Calculated properties

According to r2SCAN, an O atom (bonded to 3 In; 2.70 Å from the defect) at an O vacancy holding two H (charge 0; as two H on metals; the missing O was bonded to 3 In; nearest metals In at 2.1 Å, In at 2.2 Å, In at 2.2 Å, In at 3.0 Å and In at 3.4 Å) in amorphous In-Ga-Zn oxide (In:Ga:Zn = 4:1:1) (remark: not checked against measurements; a learned potential made the glass; with the core hole its sign may differ) has a ΔE_B(O 1s, initial state) with respect to the pristine-film O average of -0.42 eV and a defect-induced initial-state shift in the O 1s binding energy of the same atom of -0.24 eV.

According to r2SCAN, an O atom (bonded to 2 Ga and 1 Zn; 3.89 Å from the defect) at interstitial H (charge +1; as a hydroxyl; nearest metals Ga at 2.4 Å, Ga at 2.6 Å, Zn at 2.6 Å, Ga at 2.6 Å and Zn at 3.2 Å) in Ga-Zn-O in the amorphous phase (Ga:Zn at. ratio 2:1) (remark: not checked against measurements; a learned potential made the glass; without the cell's charged background, about 0.2 eV higher per unit of positive charge; with the core hole its sign may differ) has a ΔE_B(O 1s, initial state) with respect to the pristine-film O average of -0.33 eV and a defect-induced initial-state shift in the O 1s binding energy of the same atom of -0.01 eV.

According to r2SCAN, an O atom (bonded to 2 Ga; 3.53 Å from the defect) at an O vacancy holding one H (charge +1; as H on metal; the missing O was bonded to 2 In and 1 Ga; nearest metals Ga at 1.7 Å, In at 2.1 Å, In at 2.3 Å, Ga at 3.4 Å and Ga at 3.5 Å) in In-Ga-O in the amorphous phase (In:Ga at. ratio 1:2) (remark: not checked against measurements; a learned potential made the glass; without the cell's charged background, about 0.2 eV higher per unit of positive charge; with the core hole its sign may differ) has a ΔE_B(O 1s, initial state) with respect to the pristine-film O average of -0.93 eV and a defect-induced initial-state shift in the O 1s binding energy of the same atom of 0.04 eV.

According to r2SCAN, an O atom (neighbours In at 2.14 Å (which has 6 O), In at 2.20 Å (6 O), In at 2.20 Å (5 O), In at 2.24 Å (6 O)) in In-Ga-Zn oxide (amorphous, 3:1:1 metal atomic ratio) (defect-free, melt-quenched sample 6) (remark: not checked against measurements; a learned potential made the glass) has a ΔE_B(O 1s, initial state) with respect to the pristine-film O average of 0.42 eV.